First-principles data

When Li2TaSbO6 in R3 is calculated with DFT-r2SCAN (remark: doubtful: it includes the strain energy of another functional's geometry), the formation enthalpy is -2.36 eV per atom.
We ran MACE-MPA-0 (machine-learned potential) on TiGe in P63/mmc (remark: without LO-TO splitting) and found that its highest-frequency Γ mode without LO–TO splitting is 282 cm-1.
When LaNiRhGe2 in P4/nmm is calculated with DFT-PBE, the largest single-site spin moment (m_max) is 0.000 μ_B.
We ran PBEsol+D3(BJ) on a sheet of I (remark: doubtful: it relaxed to a cell whose proportions differ from the given one's by over 8%) and found that its theoretical bandgap is 0.00 eV.
When La3Ti2AlO9 in P4/mmm ((100)-plane biaxial strain: -1%) is calculated with PET-MAD-S 1.6 (machine-learned potential), the volume is 11.6 Å³/atom.
We ran DFT-PBE on ReSeTe in P-6m2 and found that its magnetic moment per atom is 0.11 Bohr magnetons per atom.
When HfTi2VSi4 in Pmmm is calculated with revPBE, the theoretical bandgap is 0.00 eV.
When TaCo2 in Fd-3m is calculated with DFT-r2SCAN, the density of states within about 0.2 eV of the Fermi energy is 0.866 states/eV per atom, the degree of spin polarisation around EF is 11.76 % and the largest single-site spin moment (m_max) is 1.422 μ_B.
When Hf3SnSe8 in C2/m is calculated with TPSS (remark: doubtful: it includes the strain energy of another functional's geometry), the formation enthalpy is -0.96 eV per atom.
We ran MACE-MPA-0+D3(BJ) (machine-learned potential) on 1T-hafnium(IV) selenide in P-3m1 ((0001)-plane biaxial strain: +1%) (remark: without LO-TO splitting) and found that its highest-frequency Γ mode without LO–TO splitting is 207 cm-1.
When a nanosheet of niobium(IV) selenide is calculated with DFT-PBEsol, the minimum optical phonon frequency ω_min at the Γ point (imaginary modes negative) is 129.6 cm-1.
We ran DFT-PBEsol on Li2TlSe2 in I4/mmm and found that its density of states within about 0.2 eV of the Fermi energy is 0.493 states/eV per atom.